With r2SCAN+rVV10, we obtain for HfRuTaO7 (P21/c) a calculated direct band gap of 0.93 eV. Calculations on Co2NiIr3 (P-62m) with r²SCAN yield a calculated band gap Eg of 0.00 eV.